DFT results

| crystal | symmetry | case | theory | remark | result |
|---|---|---|---|---|---|
| clean Pt(111) single-crystal surface | - | ordered monolayer of the carboxylic acid C9H18O2 (R-COOH → RCOO* + ½ H2, R = octyl), molecular coverage 5 nm⁻², 1 per periodic cell | r2SCAN+rVV10 on rev-vdW-DF2 geometries | not checked against measurements | ΔE_rxn per molecule (vs uncoated surface + gas, negative if favourable) -1.00 eV; work function of the unfunctionalized surface 5.84 eV |
| NbN | P-6m2 | dissolved Bi, rich limits set by the pure elements or spontaneous vacancies, ignoring other compounds | PBEsol on r2SCAN geometries | the same calculation in r2SCAN missed its lab check | equilibrium activation energy for diffusion by the Nb vacancy mechanism, relative to its most stable site (Nb-rich limit) 6.26 eV; activation energy for Nb-vacancy-mediated diffusion at equilibrium under N-rich conditions, referenced to the most stable site 3.60 eV |
| rutile TiO2 with 1 Ti replaced by C in a supercell of 16 formula units | - | stress-free, space group Cm, the ideal rutile cell's axes a ≤ b, single domain at 0 K and fixed strain | PBEsol | the same calculation in r2SCAN+rVV10 missed its lab check; a very soft mode makes the permittivity uncertain along one axis; functionals disagree over twofold along one direction; the cell is polar, so this may be a frozen ferroelectric's response; undoped rutile TiO2 comes out much too soft | average static dielectric constant 382; zero-frequency relative permittivity along a 200; b-axis static k value 188; static dielectric constant along c 760 |
| Hf0.5Zr0.5O2 on SiO2/Si(001) | - | Si atom (bonded to 4 O at 1.59 to 1.69 Å; 2.5 Å from the defect's centre; 0.9 Å into the amorphous SiO2 from the SiO2/Hf0.5Zr0.5O2 interface nearest the channel's lower face) at interstitial H (charge -1; 1.6 Å into the amorphous Hf0.5Zr0.5O2 from the SiO2/Hf0.5Zr0.5O2 interface nearest the channel's lower face) in a stack | HSE06 ΔSCF | atoms' shifts narrowly missed their lab check; one small model of the interface; includes a wider rearrangement of the stack; the frozen core made Si's shifts 12% too large in test molecules; includes this model's interface dipole | Si 2p BE shift (zero at the mean line inside defect-free Si) 3.72 eV |
| cobalt disilicide | Fm-3m | cleavage fracture on a (111) plane decorated with Nb_Co substitutional defects, fluorite structure, Nb sheet at 2.05 nm⁻², i.e. 1/4 per planar primitive cell, no net charge, cut through the 1.53 Å interlayer gap, Si outermost on both fracture faces, Nb present before cleaving | r2SCAN | - | Bader charge on Nb 0.73 e; minimum Nb-Si distance 2.456 angstrom; out-of-plane expansion at the sheet 0.16 angstrom |
| c-boron nitride | - | Sb_B defect, charge state +1, 1 unpaired electron | r2SCAN + T-matrix | not checked against measurements; the defect's scattering is probably a little low; a charged defect's resonance can depend on the cell's size; leaves out scattering by the defect's spin or reorientation | minimum resonant phonon-scattering frequency, sharp or broad, from the phase shifts δ(ω) 5.2 THz |
| amorphous GaZnO_x (Ga/Zn = 1/5) | - | Zn atom (with a share of the trapped electrons; neighbours O at 1.94 and 2.19 Å; nearest metal Zn at 2.51 Å; 3.98 Å from the defect) at interstitial H (charge -1; as a hydroxyl; nearest metals Zn at 2.3 Å, Zn at 2.5 Å, Zn at 2.8 Å, Zn at 3.0 Å and Zn at 3.4 Å) | HSE06 on r2SCAN geometries | such values missed their lab check; a learned potential made the glass; metals trap two of the electrons, and in HSE06 such forms are almost never as stable as charge +1; includes a lasting rearrangement of the glass | C_Q(⁶⁷Zn) 36.0 MHz; EFG asymmetry parameter η 0.87 |
| adsorbate-free InP(110) | - | etch step (*Cl)(*PCl)InCl2 → the surface without it + InCl3(g) (InCl3 leaving; once the site has reacted with 3 Cl2), 1.47 nm^2 surface supercell | rev-vdW-DF2//r2SCAN+rVV10 | not checked against measurements; it's only for a move to another site | reaction energy to the adsorbed products, before desorption 0.00 eV |
| amorphous oxide with a metal composition of In:Ga:Zn = 3:2:1 | - | O atom (bonded to 3 In; 3.24 Å from the defect) at interstitial H (charge +1; as a hydroxyl; nearest metals In at 2.3 Å, In at 2.5 Å, In at 2.6 Å, Zn at 2.7 Å and In at 2.8 Å) | LAK on r2SCAN geometries | such values missed their lab check; a learned potential made the glass | C_Q (e²qQ/h) of ¹⁷O 4.76 MHz |
| amorphous oxide with a metal composition of In:Ga:Zn = 1:1:2 | - | O atom (bonded to 1 Ga and 2 Zn; 2.58 Å from the defect) at an O vacancy holding one H (charge -1; as H on metal; the missing O was bonded to 1 In and 3 Zn; nearest metals Zn at 1.7 Å, In at 1.8 Å, Zn at 2.2 Å, Zn at 2.5 Å and Zn at 3.5 Å) | HSE06 on r2SCAN geometries | such values missed their lab check; a learned potential made the glass; it may ionize in a larger cell; metals trap two of the electrons, and in HSE06 such forms are almost never as stable as charge +1 | C_Q (e²qQ/h) of ¹⁷O 4.95 MHz |
| complex of one sulfur vacancy and 2 fluorine atoms near the interface of amorphous HfO2 on single-layer MoS2 | - | 1.5 Å from interface 1 in monolayer MoS2 | HSE06+D3(BJ) | one site in one model; a metastable level; the defect moves or rebonds away from this site; includes a wider rearrangement of the stack; involves a charge at which the stack's own anions bond to each other; this method missed its lab check | (+2/+1) charge transition level above the VBM of monolayer MoS2 1.22 eV |
| Ni(CH2CHCH2)Cp adsorbed on Ni/Si-terminated NiSi(111) precovered with 5.2 Cl per nm² | - | cell cross-section 1.16 nm^2 | rev-vdW-DF2 | the search may have missed a lower arrangement of the layer | adsorbate net charge from Bader charge analysis 0.27 e; work function shift upon adsorption -1.05 eV; highest-frequency harmonic mode of the adsorbate 3163 cm^-1 |